Computed values

formula, case, functional, remark, result
hydrogen-modified monolayer MoS2 with 8.6 H per nm², "recoil ejection of H2S from the surface, 1.40 nm² cell, 0 K, initial velocity along the outward normal given to the whole H2S unit, which is anchored by 1 S-Mo bond and whose S sits 0.66 Å below the top atom", RPBE on r2SCAN geometries, not checked against measurements, frozen-fragment dissociation energy for loss of neutral H2S -0.21 eV
"hydroxylated monoclinic HfO2(001), with 7.6 bridging OH per nm², then modified (added HCl: 0.9 per nm²)", "recoil ejection of Cl from the surface, chlorine at the very top of the slab, attached through 1 Cl–Hf bond, recoiling perpendicularly outward, 0 K, 1.06 nm² cell", DFT (r2SCAN), not checked against measurements, frozen-geometry removal energy E_rem of neutral Cl 5.66 eV
clean Si(100)-p(2×2) buckled-dimer surface after addition of 8.5 H atoms per nm², "recoil ejection of H from the surface, hydrogen at the very top of the slab, attached through 1 H–Si bond, recoiling perpendicularly outward, 0 K, 1.18 nm² cell", DFT (r2SCAN), this method missed its lab check on differences between elements' cohesive energies, frozen-geometry removal energy E_rem of neutral H 3.50 eV